* LuNi2B2C (lutetium nickel borocarbide) (I4/mmm), +3.6% biaxial strain parallel to (110), zero out-of-plane strain: PET-OMAD-S (machine-learned potential) energy relative to the unstrained cell 36.43 meV/atom, mean in-plane stress, positive in tension 14.54 GPa
* Au3Ni (Pm-3m), keeping the Pt3Ni lattice: SevenNet-0 (machine-learned potential) longitudinal speed of sound in a polycrystal 4.166 km/s, transverse speed of sound in a polycrystal 1.505 km/s, elastic Debye temperature 208.4 K
* NbHf2C2N (P3m1): MACE-MPA-0 (machine-learned potential) shear modulus (Hill average) 174.2 GPa, Young's modulus (Hill average) 432.6 GPa, elastic constant C11 504.6 GPa, elastic constant C12 163.3 GPa, elastic constant C13 168.1 GPa, elastic constant C33 504.9 GPa
* ordered In0.75Al0.25Sb (Pm), +2% strain along the [100] axis, no transverse cell relaxation: PBE mean distance to the nearest neighbour 2.812 Å, shortest distance from Al to its first shell of neighbours 2.735 Å, longest distance from Al to its first shell of neighbours 2.776 Å